Calculated properties

Q: What does DFT (r2SCAN) give for Zr3Hg (space group Pm-3n)?
A: The average DOS within approximately ±0.4 eV of the Fermi level is 0.699 states/eV per atom.